Computed values

Compound & Symmetry & System & Theory & WF [eV] \\
\hline
ZrAu2Al2 & P4/nmm & (100) surface, 6.1 Å film & HSE06 & 4.40 \\